Simulation summary

RPBE on r2SCAN+rVV10 geometries run on single Rh adatom on a free-standing pristine hexagonal SiO2 bilayer (remark: not checked against measurements) finished: through-sheet diffusion barrier from where the atom lands = 0.22 eV, Eb for penetration through the sheet, from the most stable site = 0.17 eV